Li4RhH4 (I4/m), r2SCAN structure / GGA-PBEsol / average Fermi velocity 6.39 ×10⁵ m/s
Ba5Ga5Sn (P-6m2), r2SCAN structure / r²SCAN / average Fermi velocity 4.86 ×10⁵ m/s